Calculated properties

We ran DFT (LDA) on As-site S (site 3 of 3) in triclinic Al6PAs3Sb2 (#1) (1 in 6) (remark: doubtful) and found that its net spin moment of the cell is 0.000 μB and its largest spin moment on one atom is 0.000 μB.
We ran rev-vdW-DF2 on Ga-site Hg in β-GaS (#194) (6.25% Hg) (remark: doubtful: the moment doesn't fit the electron count, so bands are partly filled on this k-mesh) and found that its net spin moment of the cell is 0.555 μB and its largest spin moment on one atom is 0.032 μB.
When a neutral Sc-site vacancy (site 1 of 2) in rhombohedral Sc2InAlO6 (scandium indium aluminum oxide) (#146) (40-atom cell) is calculated with DFT-PBEsol, the net spin moment of the cell is 3 μB and the largest spin moment on one atom is 0.430 μB.
When a neutral Sb-on-Ga antisite (site 2 of 3) in trigonal GaAlSb2 (gallium aluminum antimonide) (#156) (36-atom cell) is calculated with DFT-PBEsol (remark: doubtful), the net spin moment of the cell is 0.215 μB and the largest spin moment on one atom is 0.017 μB.